{"compound": "Ba₂PTaO₆", "space_group": "P4/mmm", "method": "DFT (PBEsol)", "electronic DOS in a window of about ±0.2 eV centered on the Fermi energy [states/eV per atom]": 0.055}
{"compound": "MnP-type iron monophosphide", "space_group": "Pnma", "method": "DFT (PBEsol)", "remark": "doubtful", "electronic DOS in a window of about ±0.2 eV centered on the Fermi energy [states/eV per atom]": 0.258}
{"compound": "YSbTeSe", "space_group": "R3m", "method": "DFT (PBE)", "electronic DOS in a window of about ±0.2 eV centered on the Fermi energy [states/eV per atom]": 0.459, "average Fermi velocity [10⁵ m/s]": 4.037}
{"compound": "orthorhombic nickel monosilicide", "space_group": "Pnma", "system": "-2% biaxial strain in the (001) plane", "method": "DFT (LDA)", "electronic DOS in a window of about ±0.2 eV centered on the Fermi energy [states/eV per atom]": 0.275, "⟨σ∥⟩ (tension positive) [GPa]": -7.315}
{"compound": "EuZnSi", "space_group": "Immm", "method": "LDA (VWN)", "electronic DOS in a window of about ±0.2 eV centered on the Fermi energy [states/eV per atom]": 1.311, "spin polarization near EF [%]": 84.76, "maximum site-projected spin moment [Bohr magnetons]": 6.647}
{"compound": "Cu₂CaBaSi₂", "space_group": "Pmm2", "system": "on the lattice of BaCaAu2Si2", "method": "RPBE", "electronic DOS in a window of about ±0.2 eV centered on the Fermi energy [states/eV per atom]": 0.650}
{"compound": "BiFePb₂O₆", "space_group": "P4/mmm", "method": "LAK", "remark": "doubtful", "electronic DOS in a window of about ±0.2 eV centered on the Fermi energy [states/eV per atom]": 0.145, "spin polarization near EF [%]": 76.14}
{"compound": "SnWSe4", "space_group": "P2/m", "method": "DFT (LDA)", "electronic DOS in a window of about ±0.2 eV centered on the Fermi energy [states/eV per atom]": 0.387}
{"compound": "MnPdPtCo", "space_group": "Pmmm", "method": "DFT (LDA)", "remark": "not the ground state", "electronic DOS in a window of about ±0.2 eV centered on the Fermi energy [states/eV per atom]": 1.317, "average Fermi velocity [10⁵ m/s]": 2.619, "spin polarization near EF [%]": -32.25, "maximum site-projected spin moment [Bohr magnetons]": 3.399}
{"compound": "Ta4MoS10", "system": "sheet, +1.6% biaxial strain in its plane", "method": "DFT (PBE)", "electronic DOS in a window of about ±0.2 eV centered on the Fermi energy [states/eV per atom]": 0.522, "energy relative to the unstrained structure [meV/atom]": 7.622, "avg. in-plane σ2D (tension > 0) [N/m]": 2.338}
{"compound": "CdAu₃", "space_group": "Pm3̄m", "system": "at 3 GPa", "method": "DFT (PBE)", "electronic DOS in a window of about ±0.2 eV centered on the Fermi energy [states/eV per atom]": 0.313}
{"compound": "VTiO₄", "space_group": "I4̄m2", "system": "+1.2% biaxial strain in the (001) plane", "method": "DFT (r2SCAN)", "electronic DOS in a window of about ±0.2 eV centered on the Fermi energy [states/eV per atom]": 0.547, "spin polarization near EF [%]": 99.99, "maximum site-projected spin moment [Bohr magnetons]": 0.866}
{"compound": "Ag3Ga3Sn2", "space_group": "Pmm2", "system": "at 0.5 GPa", "method": "DFT (PBE)", "electronic DOS in a window of about ±0.2 eV centered on the Fermi energy [states/eV per atom]": 0.394}
{"compound": "Rh₃Li", "space_group": "Imm2", "system": "+0.8% biaxial strain in the (100) plane", "method": "DFT (PBE)", "electronic DOS in a window of about ±0.2 eV centered on the Fermi energy [states/eV per atom]": 0.912, "average Fermi velocity [10⁵ m/s]": 3.995, "energy relative to the unstrained structure [meV/atom]": 1.776, "⟨σ∥⟩ (tension positive) [GPa]": 2.755}
{"compound": "A15 PbV₃", "space_group": "Pm3̄n", "method": "SCAN", "electronic DOS in a window of about ±0.2 eV centered on the Fermi energy [states/eV per atom]": 1.129}
{"compound": "Co₂PdPt", "space_group": "C2/m", "method": "DFT (PBEsol)", "electronic DOS in a window of about ±0.2 eV centered on the Fermi energy [states/eV per atom]": 1.044, "average Fermi velocity [10⁵ m/s]": 3.202, "spin polarization near EF [%]": -69.53, "maximum site-projected spin moment [Bohr magnetons]": 1.946}